Simulation summary

r2SCAN predicts that Si on Sb's site next to a vacancy of Sb in zinc-blende GaSb (F-43m) (charge 0, C1 symmetry) has a Si–Ga separation averaged over 4 neighbours of the defect's silicon atom (64-site supercell, single-k-point sampling) of 2.425 Å and a total spin magnetic moment of 0 Bohr magnetons.